Simulation summary

crystal  space group  case  functional  remark  result
(001) Sc2CrC2 surface  C2/m  16.5 Å thick film  HSE06  doubtful: it includes the strain energy of another functional's geometry  surface formation energy 2.15 J m-2
RbGaHf2O6  P4/mmm  neutral O monovacancy (4-fold site), supercell size: 30 atoms, reference: pure elements  MACE-MPA-0 (machine-learned potential)  -  E_f 2.18 eV